DFT results

When palladium diphosphide in Pa3̄ is calculated with r2SCAN meta-GGA, the Pd phonon band center is 191 cm^-1 and the P phonon band center is 335 cm^-1.
We ran r2SCAN+U on Al₃CrO₆ in Pc and found that its Al phonon band center is 422 cm^-1, its Cr phonon band center is 349 cm^-1 and its O phonon band center is 531 cm^-1.